Simulation summary

At the r2SCAN level, C on As's site next to interstitial H in zinc-blende GaAs [F-43m] (charge 0) (remark: such values missed their lab check; one k-point can split like atoms by about 0.3 eV) shows an average initial-state As 3d core-level shift (CLS, binding-energy scale) from pristine bulk for 4 atoms in the shell 3.9 Å from the defect center, lower in value of the shell's 2 environments of -0.06 eV, an initial-state As 3d core-level binding energy shift relative to the pristine crystal, averaged over 3 atoms at 3.9 Å from the defect center (higher value of 2 inequivalent site types at that distance) of 0.20 eV and an As 3d ΔBE (initial state, defective minus perfect crystal, 3-atom average at 4.2 Å from the defect center) of -0.12 eV.